Task: estimate the LDA (VWN) result for CsRbNaP (P63mc) (remark: doubtful: it includes the strain energy of another functional's geometry).
Answer: energy relative to the composition-weighted average of Rb2NaP and Cs2NaP in their P63/mmc forms 6.917 meV/atom